| Compound | Space group | Method | E_mix (ref. Sn2SiGeO8 and Zr2SiGeO8, both I-4m2) [meV atom⁻¹] |
|---|---|---|---|
| Ge1 O8 Si1 Sn1 Zr1 | I-4m2 | LDA | -2.458 |